Simulation summary

According to GGA-PBEsol, a neutral H interstitial in PdAu3 (Pmm2) (32-atom cell, Pd-rich) has a formation energy of 0.0 eV.

According to HSE, an Ir-on-Ti substitution (Ir_Ti) in TiSi2 (P3_212) (1 in 9) has a substitution energy of 0.1 eV.

According to r²SCAN, Cu substituting for Ti (15-fold site) in Ti5Ge3 (P63/mcm) (1 in 20) has a substitution energy of 1.9 eV.

At the DFT-LDA level, As4SeS3Br4 (Cm) shows a computed band gap of 1.1 eV.

According to vdW-DF2, K2S2O5(010) surface (P2_1/m) (12.3 Å film) (remark: doubtful: it includes the strain energy of another functional's geometry) has a surface energy of 0.4 J/m2.

At the HISS level, ScFe4Si2(001) surface (P4_2/mnm) (3.7 Å film) (remark: doubtful) shows an ionization energy of 4.6 eV.

At the HSE level, an I-on-Se substitution (I_Se) (5-fold site) in CaY2Se4 (P2/m) (1 in 16) shows a computed widest gap near the Fermi level of 1.983 eV and a computed gap between filled and empty levels of 0.000 eV.

At the EAM (force field) level, Fe5Pt2Pd2Ni (P4mm) shows a lowest optical phonon at the zone centre (negative if imaginary) of 50.11 cm⁻¹.